Simulation summary

formula; symmetry; system; functional; remark; energy of substitution [eV]
IrTiGe; P-62c; substitutional Pb impurity at the Ge site, 1 in every 12 substituted; optB88-vdW; doubtful: it includes the strain energy of another functional's geometry; 1.98